Computed values

Si(100)-(2×1):H with one H on each dimer atom, etch step (*Ge)2(*GeH)SiF + HF(g) → (*Ge)(*GeH)SiF2 + *GeH (HF breaking the Si-Ge back bond; Ge in place of three of the site's Si neighbours), 1.18 nm² cell by r2SCAN+rVV10 -> Si-F separation at the saddle point (bond formed in the reaction) 1.93 Å, Ge-H separation at the saddle point (bond formed in the reaction) 1.92 Å, r(F-H) at the TS, bond broken 1.07 Å, r(Si-Ge) at the TS, bond broken 2.80 Å, minimum possible magnitude of the TS imaginary frequency 466 1/cm
amorphous SiO2 with 4.1 OH per nm², etch step (*O)2SiF2 + HF(g) + NH3(g) → (*O)SiF3 + *OH + NH3(g) (HF breaking the Si-O back bond, with NH3 as the proton's relay), at a site where one Si atom starts bonded to F at 1.58, F at 1.58, O at 1.59, O at 1.61 Å, 1.45 nm² cell by r2SCAN+rVV10 (remark: one patch of a glass that a learned potential made; one site of one small amorphous model; the reference surface relaxed to a lower form; the saddle covers only a later part of the step; the surface is metastable, as it has a lower form) -> Si-F separation at the saddle point (bond formed in the reaction) 1.59 Å, N-H separation at the saddle point (bond formed in the reaction) 1.01 Å, O-H separation at the saddle point (bond formed in the reaction) 1.09 Å, r(F-H) at the TS, bond broken 3.33 Å, r(N-H) at the TS, bond broken 1.46 Å, r(Si-O) at the TS, bond broken 2.33 Å